According to RPBE, complex of one Hf atom on an Si site and one Si vacancy in orthorhombic HfSi₂ [No. 63] (remark: the same calculation in r2SCAN missed its lab check on diffusion in compounds) has an activation enthalpy for diffusion parallel to c, ΔHf + ΔHm, at stoichiometry and 300 °C of 4.75 eV and a migration energy along c, referenced to the lowest-energy metastable state on the migration path of 0.98 eV.
According to detailed balance with unit sticking on rev-vdW-DF2, HCl/Ir(111) (remark: this method missed its lab check on binding energies) has a log10(k_des/s⁻¹) at 200 °C of 11.3, a log10(k_des/s⁻¹) at 300 °C of 11.7 and a log10(k_des/s⁻¹) at 400 °C of 11.9.
At the r²SCAN level, the Al adatom on the CsCl-type RhAl(111) surface with Al termination (without reconstruction, thermodynamically most stable termination) (remark: this method missed its lab check on pure metals' adatoms; this ideal face wouldn't be stable in equilibrium) shows a migration barrier of 1.03 eV.
According to optB88-vdW//rev-vdW-DF2, Al(CH3)2F adsorbed on Rh(111) (remark: the same calculation in rev-vdW-DF2 missed its lab check on binding energies; some starts fell apart, so it may be short-lived) has a harmonic-oscillator adsorption free energy at 10 Pa, 200 °C of -0.54 eV, a harmonic-oscillator adsorption free energy at 10 Pa, 300 °C of -0.27 eV and a harmonic-oscillator adsorption free energy at 10 Pa, 400 °C of -0.01 eV.
According to PBEsol, randomly placed Cl atoms on N sites in Mo2N [I41/amd] (3.1 per 100 lattice sites, or 9% of the N sites) (remark: the perfect host distorts too; even the perfect host changes shape in PBEsol, so it may not keep this structure; not fully relaxed) has a typical nearest-neighbour Cl–Cl separation of 4.73 Å, a typical interatomic distance from chlorine to the closest nitrogen atom of 2.66 Å, a typical interatomic distance from chlorine to the closest molybdenum atom of 2.26 Å, a typical nearest-neighbour N–N separation of 2.79 Å, a typical interatomic distance from nitrogen to the closest molybdenum atom of 2.08 Å and a typical nearest-neighbour Mo–Mo separation of 2.72 Å.
According to r2SCAN + T-matrix and Boltzmann transport, the point defect Sn_Hf in m-HfO₂ (q = -2, defect density 1×10²⁰ cm⁻³, RTA at 300 K, without phonon-carrier scattering) (remark: this method missed its lab check on dopants that give free carriers; the defect's scattering is probably a little low; the host's anharmonic force constants fit less well than usual) has a vibrational frequency below which modes carry 50% of the phonon heat flux of 2.2 THz and a Λph at 50% cumulative κph of 37 nm.
At the rev-vdW-DF2 level, SiF₄ on tetragonal MoSi₂(112) with Si termination shows a zero-point energy change on adsorption (ΔZPE) of 0.02 eV, a total net Bader charge summed over the adsorbate atoms of -0.05 e, a ΔΦ upon adsorption (1 adsorbate per 1.24 nm²) of -0.01 eV and a maximum harmonic vibrational wavenumber of the adsorbate of 982 1/cm.
According to DD-r2SCAN, the Sn_Ga-V_N associate in wurtzite GaN [No. 186] (total magnetic moment 1 μB for q = +1 and 0 μB for q = 0) (remark: a lower electronic state was found; such values missed their lab check) has an E(q = +1, Req of q = 0) − E(q = +1, Req of q = +1) of 0.79 eV, a S (q = +1, from the q = 0 geometry) of 38, an effective phonon energy at charge +1, +1/0 configuration coordinate of 18 meV, an E(q = 0, Req of q = +1) − E(q = 0, Req of q = 0) of 0.74 eV, a S (q = 0, from the q = +1 geometry) of 29 and an effective phonon energy at charge 0, +1/0 configuration coordinate of 22 meV.